| Crystal | Symmetry | Case | Functional | Remark | Result |
|---|---|---|---|---|---|
| an isolated pair of neutral Si and Fe atoms | - | lowest electronic state found, head-on collision, by centre-of-mass energy | scalar-relativistic ωB97M-V | not checked against measurements | minimum approach distance at an energy of 1 eV 1.647 Å; minimum approach distance at an energy of 3 eV 1.549 Å; minimum approach distance at an energy of 10 eV 1.354 Å; minimum approach distance at an energy of 30 eV 1.130 Å; minimum approach distance at an energy of 100 eV 0.885 Å; minimum approach distance at an energy of 300 eV 0.672 Å |
| gaseous B(NH2)3 | - | name: triaminoborane | ωB97M-V//ωB97X-D3(BJ) | - | ΔE for cation relaxation from the neutral equilibrium structure -0.13 eV |
| Si₂₇C₁₈O₄₅H₅₄ supercell representing low-k OSG (SiCOH) with 2 terminal methyls per 3 Si | - | one CO2 molecule, at the bottleneck of one simulation cell, centered 1.95 Å from the nearest atom of the unperturbed glass, shortest guest–host contact O···H 2.27 Å | r2SCAN on r2SCAN+rVV10 geometries | not checked against measurements; the glass is a bond-switching model | permeation activation energy EP (maximum along the most favorable pathway through the glass, measured from the free gas) 0.13 eV; overall diffusion barrier along the optimal minimum-energy path (MEP) through the glass, referenced to the lowest-energy site 0.35 eV |
| wurtzite zinc monoxide | - | sulfur–silver defect pair (S(O)–Ag(Zn)), charge +3, atom: S with 2 O at 1.62 Å, 1 Ag at 2.32 Å and 1 Zn at 2.71 Å, part of the defect | r2SCAN meta-GGA | - | QTAIM atomic charge of S in the ground state 1.22 e |
| 2-atom Pd cluster on Ru(0001), with a full layer of H in fcc hollows | - | lowest-energy configuration found, surface reaction allowed | GGA-PBEsol | the same calculation in r2SCAN+rVV10 missed its lab check; it reacts with the surface, and a lower structure may well be missing | island binding energy per atom with respect to well-separated adatoms (> 0 if bound) 0.33 eV; E_f/atom, referenced to the bulk metal 0.66 eV; Eb = (E_slab + n E_atom − E_cluster/slab)/n 3.78 eV |
| Ca | Im-3m | r2SCAN structure | PBEsol + Boltzmann transport with a constant mean free path | not checked against measurements; the lattice has imaginary phonons at 295 K in one or more functionals | relative resistivity change in a transverse magnetic field (orbital effect, averaged over three axes, B times mean free path of 100 T nm) 2.8 %; relative resistivity change in a transverse magnetic field (orbital effect, averaged over three axes, B times mean free path of 1000 T nm) 60 %; orbital magnetoresistance with field parallel to current (average of three axes, B times mean free path = 100 T nm) 2.5 %; orbital magnetoresistance with field parallel to current (average of three axes, B times mean free path = 1000 T nm) 54 % |
| gas-phase dissociative electron attachment e⁻ + Co(tBu-dad) → Co + tBu-dad⁻ | - | tBu-dad: 1,4-di-tert-butyl-1,4-diazabutadiene | ωB97M-V//ωB97X-D3(BJ) | not checked against measurements; a ground state's spin is unsure | 0 K thermochemical threshold energy 1.93 eV |
| C | Fd-3m | perfect screw dislocation, Burgers vector 1/2⟨110⟩, line along ⟨110⟩, core structure: glide set, reconstructed with a double period, dipole array with cores 12 Å apart | dielectric-dependent r2SCAN hybrid on r2SCAN geometries | the same calculation in r2SCAN missed its lab check; the lowest structure's cores lie off even spacing, which raises its energy a little | relative core energy ΔE_core (vs the r2SCAN ground-state core) 0.179 eV/Å |
| Co (cobalt metal) | P6₃/mmc | substitutional Cu on the Co site at a prismatic ⟨a⟩ edge dislocation, dislocation with 1/3⟨11-20⟩ Burgers vector on the (11̄00) slip plane, line sense along [0001], supercell length 8.2 Å per defect along the line | r2SCAN on RPBE geometries | this method missed its lab check in other metals; this method wrongly puts fcc cobalt below hcp | segregation energy to the dislocation, sign chosen so that positive means attraction 0.37 eV |
| amorphous Ga-Zn oxide (Ga:Zn = 1:2) | - | Zn atom (bonded to 4 O; 2.57 Å from the defect) at an O vacancy holding two H (charge +2; as one H on metal and a hydroxyl; the missing O was bonded to 2 Ga and 1 Zn; nearest metals Ga at 1.8 Å, Ga at 1.9 Å, Zn at 2.3 Å, Zn at 2.7 Å and Zn at 3.6 Å) | HSE06 on r2SCAN geometries | such values missed their lab check; a learned potential made the glass | ⁶⁷Zn NQCC (C_Q) -5.8 MHz |
| β-gallium sesquioxide | - | vacancy on the gallium sublattice, charge 0, spin 1/2, on the Ga site with 4 O at a mean 1.84 Å, about C1 symmetry, nucleus: Ga with 4 O at 1.80 to 1.99 Å, 2.76 Å from the atom with the most spin | HSE06 hybrid DFT | this charge is never the stable one; the isotropic part lacks core polarization | principal value of A(⁶⁹Ga) closest to zero -24.7 MHz; intermediate-magnitude principal value of the ⁶⁹Ga hyperfine tensor -27.5 MHz; principal value of A(⁶⁹Ga) with the greatest magnitude -30.2 MHz |
| InAs (F-43m) at a substitutional Bi doping level of 5.6×10²⁰ cm⁻³ (As-site dopant fraction x = 3.12%) | - | periodic impurity array (q = 0), undoped r2SCAN+rVV10 latt. params., w/o SOC | TASK on r2SCAN geometries | not checked against measurements | doping-induced valence band edge shift (aligned at the host cores) 0.073 eV; Bloch spectral weight of the VB edge 95 %; Bi character at the top of the valence band 7.1 %; EC(doped) − EC(undoped) with the host cores aligned 0.016 eV; spectral weight retained by the conduction band edge 99 %; Bi character of the CBM 1.2 % |
| an isolated pair of neutral Hf and Au atoms | - | lowest electronic state found, relative to the separate atoms | scalar-relativistic CCSD(T) | not checked against measurements; lacks spin-orbit coupling, which matters here | pair interaction energy at an interatomic distance of 2 Å 0.089 eV; pair interaction energy at an interatomic distance of 2.2 Å -2.128 eV |
| non-crystalline InGaZnO₄ | - | O atom (neighbours Ga at 1.91 Å (which has 4 O), Ga at 1.94 Å (4 O), In at 2.20 Å (5 O), Zn at 2.24 Å (4 O); 3.59 Å from the defect) at an O vacancy (charge 0; the missing O was bonded to 1 In, 1 Ga and 2 Zn; nearest metals Ga at 1.7 Å, Zn at 1.8 Å, Zn at 2.3 Å, In at 2.4 Å and Zn at 3.2 Å) | LAK with a full core hole on r2SCAN geometries | such values missed their lab check; a learned potential made the glass | O K-edge XANES onset shift (same atom, with defect minus without) 0.30 eV; centre-of-gravity shift of the O K-edge absorption spectrum with respect to the same atom in the defect-free cell -0.16 eV |
| substitutional N on the O site in amorphous Ga-Zn-O (Ga:Zn = 1:5) | - | O site with Ga–O = 1.84 Å and Zn–O = 1.96, 2.06, 2.15 Å before defect formation | HSE06 (relaxed in HSE06) | a learned potential made the glass; not checked against measurements, and a related check on crystals missed; one site in one model | donor ionization energy (+1/0) 1.47 eV; E_CBM - E(0/-1) 1.50 eV; E(+1/-1) - E_VBM 1.08 eV; E(+1/0) - E_VBM 1.09 eV; acceptor ionization energy (0/-1) 1.07 eV |
| TiCp2Me2 adsorbed on hydroxylated α-Al2O3(0001), with 15.3 bridging OH per nm² | - | adsorbed as the whole molecule, 0.73 per square nanometre | HSE06-D3//r2SCAN+rVV10 | not checked against measurements | adsorption energy, defined as E(adsorbate/surface) − E(surface) − E(free adsorbate) -0.98 eV |
| supported Sn_4 cluster on bare c-TaN(100) with a distorted substrate | - | lowest-energy structure found, unreacted with the surface | GGA-PBEsol | the same calculation in r2SCAN+rVV10 missed its lab check; the program warned about an electronic state; a soft, vacancy-free slab, unlike the real crystal | Eb = (E_slab + n E_atom − E_cluster/slab)/n 3.63 eV |
| aqueous-phase scission of the germanium–sulfur bond in GeH₂(OH)-SGeH₃ (a molecular model for GeS₂) by HF | - | explicit solvation by 3 further H2O, 1 mol dm⁻³ etchant, by an associative mechanism | ωB97M-V/C-PCM//B3LYP-D4 | this method missed its lab check; the change with temperature is unreliable | log10 of the reaction rate per bond in 1/s from the Eyring equation at 80 °C with 1 M etchant 0.4 |
| m-HfO₂(001) between two Ti₃AlC(001) contacts | - | interstitial N (0.4 Å outside the electrode's outer plane; nearest its centre are N at 0.0 Å, Al at 2.0 Å and Al at 2.0 Å) in a stack | PBEsol on r2SCAN geometries | atoms' shifts narrowly missed their lab check; one small model of the interface; the stack's own moments are left out | defect-induced Al 2p BE shift without final-state effects (mean of 2 atoms 2.0 Å from the defect center) 0.23 eV; defect-induced initial-state Ti 2p core-level shift for one atom 2.1 Å from the defect center 0.05 eV; defect-induced initial-state Ti 2p core-level shift for one atom 2.2 Å from the defect center 0.02 eV; defect-induced initial-state Ti 2p core-level shift for one atom 2.3 Å from the defect center 0.03 eV; defect-induced initial-state Hf 4f core-level shift for one atom 2.8 Å from the defect center 0.13 eV; defect-induced chemical shift of the oxygen 1s binding energy (initial state, one atom, lower-valued of 2 environments at 2.9 Å from the defect centre) -0.17 eV |
| Mo (molybdenum) | Im3̄m | kink in the [11̄1]-directed step bounding the (110) terrace, from high-index vicinal planes (17 14 5̄) and (15 10 3̄), not reconstructed, terraces 9.1 and 8.7 Å across, interkink distances 11.7 and 9.9 Å, average over the step's two kink geometries | LDA on rescaled PBEsol geometries | the same calculation in r2SCAN+rVV10 missed its lab check | kink energy 314 meV; mean thermal kink spacing x0 (independent-kink estimate, 25 °C) 27000 nm; mean thermal kink spacing x0 (independent-kink estimate, 200 °C) 300 nm; mean thermal kink spacing x0 (independent-kink estimate, 400 °C) 31 nm |
| pristine Rh(111) | - | surface Rh atom (bonded to 2 H and 9 Rh; 0.2 Å above the adsorbate-free surface's top heavy atom) beside intact adsorbed H2, coverage = 1.01/nm2 | r2SCAN ΔSCF on r2SCAN+rVV10 geometries | partly dissociated, with a bond stretched by over 18%; at best metastable, as a reacted form is lower | Rh 3d5/2 core-level binding energy (CLBE, Fermi-level reference, aligned to one measured peak) 307.41 eV; ΔEB(Rh 3d5/2) relative to the substrate line 0.19 eV; ΔBE_initial(Rh 3d5/2) vs. substrate peak -0.11 eV; final-state contribution to the Rh 3d5/2 core-level shift relative to the substrate peak 0.30 eV |
| transition state of the gas-phase protolysis Ru(EtCp)(dmpd) + HI → Ru(EtCp)I + Hdmpd | - | singlet path, step 1 of 2; Hdmpd: 2,4-dimethyl-1,3-pentadiene, dmpd: 2,4-dimethylpentadienyl | ωB97X-D3(BJ) | - | absolute value of the imaginary frequency 835 cm-1; bond length d_Ru–H of the additional bond between the two reacting species 1.83 Å; Mayer bond order of the additional Ru–H bond between the two reactants 0.29; Hirshfeld charge of the first reactant fragment 0.45 e |
| gaseous AuCl3 | - | name: gold trichloride | B2GP-PLYP-D3(BJ)//ωB97X-D3(BJ) | not checked against measurements | adiabatic ionization energy (AIE) including structural rearrangement of the cation 10.12 eV; vertical electron affinity (VEA) 4.09 eV; adiabatic electron affinity (AEA) 4.45 eV; anion vertical electron detachment energy (VEDE) 4.72 eV |
| amorphous In-Ga-Zn oxide (In:Ga:Zn = 4:1:1) | - | In atom (bonded to 6 O at 2.11 to 2.49 Å), defect-free, quenched sample 2 | r2SCAN meta-GGA | such values missed their lab check, which had only other elements; a learned potential made the glass; the sign means little, as η is near 1 | ¹¹⁵In NMR quadrupolar coupling parameter C_Q 157 MHz; EFG tensor asymmetry 0.91 |
| AlH2(EtCp) adsorbed on Al/Ni-terminated NiAl(110) | - | - | rev-vdW-DF2 | some starts fell apart, so it may be short-lived | ΔE_ZPE,ads 0 eV; Bader charge on the adsorbate (net) 0.34 e; adsorbate-induced work function change, one adsorbate per 0.94 nm² -0.63 eV; highest harmonic wavenumber of the adsorbate 3138 cm-1 |
| 2H-tungsten(IV) sulfide | - | zinc atom occupying a tungsten lattice site | r2SCAN+rVV10 with HSE06 band edges | a lower state may be missing | zero-phonon line for hole capture in charge state -2 1.08 eV; structural relaxation energy after a defect of charge -2 captures a hole 0.05 eV; emission bandwidth at 300 K for hole capture by a center of charge -2 0.12 eV |
| In-Ga-Zn oxide (amorphous, 1:3:6 metal atomic ratio) | - | O atom (bonded to 4 Zn; 2.81 Å from the defect) at an O vacancy holding one H (charge -1; as H on metal; the missing O was bonded to 2 Ga and 2 Zn; nearest metals Ga at 1.8 Å, Ga at 2.2 Å, Zn at 2.4 Å, Zn at 2.6 Å and Zn at 2.9 Å) | r2SCAN meta-GGA | not checked against measurements; a learned potential made the glass; metals trap two of the electrons, and in HSE06 such forms are almost never as stable as charge +1; without the cell's charged background, about 0.2 eV higher per unit of positive charge; with the core hole its sign may differ | initial-state contribution to the O 1s binding energy shift from the average over O atoms in the defect-free film -0.55 eV; ΔEB(O 1s, initial state) with respect to the same site in the defect-free cell 0.03 eV |
| gaseous tetraethyltin (SnEt4) | - | Sn atom (bonded to 4 C), isolated, in vacuum | PBEsol ΔSCF on r2SCAN+rVV10 geometries | - | core-level Sn 3d5/2 binding-energy shift (relative to Sn bonded to 4 C in gaseous SnMe4) -0.47 eV |
| m-zirconium(IV) oxide | - | antimony atom occupying a zirconium lattice site, net charge +1 e | r2SCAN meta-GGA | - | average net Bader charge of 2 zirconium atoms at a distance of 3.6 Å from the defect centre 2.67 e; average net Bader charge of 2 oxygen atoms at a distance of 3.6 Å from the defect centre -1.30 e; Q_Zr (Bader, single atom at r = 3.9 Å from the defect centre) 2.67 e |
| Al(111)/Pca2_1-HfO₂(111)/Al(111) junction in short circuit | - | 6 cation layers, mismatch taken up by straining the fcc Al, abrupt interfaces, no domain walls, P = 0 taken at cubic fluorite | RPBE on r2SCAN+rVV10 geometries | the same calculation in HSE06 missed its lab check | n-type SBH (polarization away from the interface) 1.20 eV; electron SBH at the interface on the head side of the polarization vector 1.36 eV; EF − EV at the interface that the polarisation points away from 3.35 eV; hole SBH at the interface on the head side of the polarization vector 3.20 eV |
| a-InGaO (In:Ga = 1:1) | - | O atom (bonded to 3 In and 1 Ga; 3.99 Å from the defect) at an O vacancy (charge 0; the missing O was bonded to 1 In and 2 Ga; nearest metals Ga at 1.7 Å, Ga at 1.7 Å, In at 2.5 Å, In at 2.9 Å and Ga at 3.2 Å) | r2SCAN meta-GGA | not checked against measurements; a learned potential made the glass; with the core hole its sign may differ | initial-state contribution to the O 1s binding energy shift from the average over O atoms in the defect-free film 0.09 eV; ΔEB(O 1s, initial state) with respect to the same site in the defect-free cell -0.10 eV |
| a-InZnO (In:Zn = 2:1) | - | In atom (bonded to 5 O at 2.08 to 2.26 Å), defect-free quenched configuration #2 | LAK on r2SCAN geometries | such values missed their lab check, which had only other elements; a learned potential made the glass | ¹¹⁵In NMR quadrupolar coupling parameter C_Q 130 MHz |